Calculated properties

TM run on Fe4Ir [I4/m, #87], (110) surface plane, slab thickness = 13.7 Å (remark: doubtful: it includes the strain energy of another functional's geometry) finished: surface formation energy = 3.3 J m-2
PBEsol run on LaAg2Al2 [P4/nmm, #129], (100) surface plane, slab thickness = 11.0 Å finished: surface formation energy = 1.3 J m-2
PBEsol run on Ti3Ir2Pt [P4/mmm, #123], (101) surface plane, slab thickness = 11.1 Å finished: surface formation energy = 2.6 J m-2
PBEsol run on Zr2Ga [P63/mmc], (10-10) surface, 16.7 Å film finished: surface formation energy = 2.1 J m-2
SevenNet-0 (machine-learned potential) run on SrCa2Te3 [Immm, #71], (010) surface plane, slab thickness = 16.1 Å finished: surface formation energy = 0.2 J m-2
PET-MAD-S 1.6 (machine-learned potential) run on Ba2GeNAs [P2_1/m, #11], (010) surface plane, slab thickness = 6.3 Å finished: surface formation energy = 0.4 J m-2
HSE06 run on Zr5RuCo4 [P4/mmm], (110) surface, 6.7 Å film (remark: doubtful: it includes the strain energy of another functional's geometry) finished: surface formation energy = 2.2 J m-2
N12 run on Nb2CuC [P63/mmc], (11-20) surface, 7.8 Å film (remark: doubtful: it includes the strain energy of another functional's geometry) finished: surface formation energy = 2.5 J m-2
PET-OMat-S (machine-learned potential) run on Pt2B [P6_3/mmc, #194], (10-11) surface plane, slab thickness = 9.8 Å finished: surface formation energy = 1.0 J m-2
MACE-MPA-0 (machine-learned potential) run on BaMgBi2 [P4/nmm], (100) surface, 4.7 Å film finished: surface formation energy = 0.4 J m-2
HSE12s run on Ca2YGa6 [P6/mmm, #191], (10-10) surface plane, slab thickness = 12.7 Å (remark: doubtful: it includes the strain energy of another functional's geometry) finished: surface formation energy = 0.9 J m-2
HSE06 run on BaPtZn [P-6m2], (11-20) surface, 17.5 Å film (remark: doubtful: it includes the strain energy of another functional's geometry) finished: surface formation energy = 0.7 J m-2
PET-OMat-S (machine-learned potential) run on PrAl2Si2 [P-3m1, #164], (10-11) surface plane, slab thickness = 12.7 Å finished: surface formation energy = 0.8 J m-2
HSE06 run on CsCuSe [Cmcm, #63], (100) surface plane, slab thickness = 10.9 Å finished: surface formation energy = 0.2 J m-2
optB86b-vdW run on AuSn4 [I4_1/a, #88], (110) surface plane, slab thickness = 8.8 Å (remark: doubtful: it includes the strain energy of another functional's geometry) finished: surface formation energy = 0.6 J m-2
MACE-MPA-0 (machine-learned potential) run on Y4N3 [R-3m, #166], (11-20) surface plane, slab thickness = 5.2 Å finished: surface formation energy = 1.5 J m-2
r2SCAN run on V4Au2CN [P-3m1, #164], (10-10) surface plane, slab thickness = 7.6 Å (remark: doubtful: the cells may be in different spin or electronic states, so their differences needn't come from the stated change) finished: surface formation energy = 2.5 J m-2
HSE06 run on ordered Ga0.8Al0.2P0.2Sb0.8 [R3m, #160], (11-20) surface plane, slab thickness = 6.4 Å (remark: doubtful: it includes the strain energy of another functional's geometry) finished: surface formation energy = 0.6 J m-2
HSE06 run on PtPd5 [P-6m2], (11-20) surface, 5.4 Å film (remark: doubtful: it includes the strain energy of another functional's geometry) finished: surface formation energy = 1.6 J m-2
rev-vdW-DF2 run on BaAuSn [P6_3/mmc, #194], (11-20) surface plane, slab thickness = 9.4 Å (remark: doubtful: it includes the strain energy of another functional's geometry) finished: surface formation energy = 0.7 J m-2
MS-PBEl run on TiWB2 [Pmc21], (010) surface, 13.4 Å film (remark: doubtful: it includes the strain energy of another functional's geometry) finished: surface formation energy = 4.1 J m-2
r2SCAN+D4 run on LuSeO3Cl [Pnma, #62], (010) surface plane, slab thickness = 10.2 Å finished: surface formation energy = 0.6 J m-2
BEEF-vdW run on VCr2Mn3 [P4/mmm], (101) surface, 8.0 Å film (remark: doubtful: it includes the strain energy of another functional's geometry) finished: surface formation energy = 3.4 J m-2
LDA run on Y4AgZn [P4/mmm], (110) surface, 5.0 Å film (remark: doubtful: it includes the strain energy of another functional's geometry) finished: surface formation energy = 1.1 J m-2